DFT results

AlCu (space group P6$_{3}$/mmc) was studied in r2SCAN meta-GGA, where its Debye temperature derived from elastic moduli equals 423.7 K.

Within DFT (PBEsol), wurtzite copper(I) iodide is found to have a Debye temperature derived from elastic moduli of 186.4 K. In the lab, CuI (zincblende, F-43m) shows a Debye temperature of 181 K.

Within DFT-LDA, B$_{3}$As$_{2}$Sb (space group I-4m2) is found to have a Debye temperature derived from elastic moduli of 602.1 K.

Ca$_{2}$SrNSb (space group P4/mmm) was studied in PET-OMAD-S (machine-learned potential), where its Debye temperature derived from elastic moduli equals 382.6 K.

Within DFT (PBEsol), CsCl-type AuLu is found to have a Debye temperature derived from elastic moduli of 204.3 K.

Within r2SCAN meta-GGA, Pt$_{2}$RhIr (space group P3m1) is found to have a Debye temperature derived from elastic moduli of 305.3 K.

Within DFT (PBEsol), Sn$_{2}$CuAu (space group P-3m1) is found to have a Debye temperature derived from elastic moduli of 217.5 K.

AgRhRu$_{2}$ (space group P3m1) was studied in DFT (PBEsol), where its Debye temperature derived from elastic moduli equals 405.1 K.

Within DFT-LDA, Na$_{4}$HI$_{3}$ (space group Pm-3m) is found to have a Debye temperature derived from elastic moduli of 194.8 K.

PbPt (space group P6$_{3}$/mmc) was studied in DFT (PBEsol), where its Debye temperature derived from elastic moduli equals 181.7 K.

Li6BiSb (space group Pmmn) (2 + 2 superlattice) was studied in DFT (PBEsol), where its Debye temperature derived from elastic moduli equals 302.2 K.

Within DFT (PBEsol), BaLiAs (space group P6$_{3}$/mmc) is found to have a Debye temperature derived from elastic moduli of 277.5 K.

Within DFT (PBE), B2 AuY is found to have a Debye temperature derived from elastic moduli of 202.8 K.

Within DFT (PBEsol), IrRu$_{2}$ (space group P-3m1) is found to have a Debye temperature derived from elastic moduli of 533.6 K.

AlBP$_{2}$ (space group P-4m2) was studied in DFT (PBEsol), where its Debye temperature derived from elastic moduli equals 700.8 K.

SnSi7 (space group P-4m2) was studied in DFT (PBEsol), where its Debye temperature derived from elastic moduli equals 496.2 K.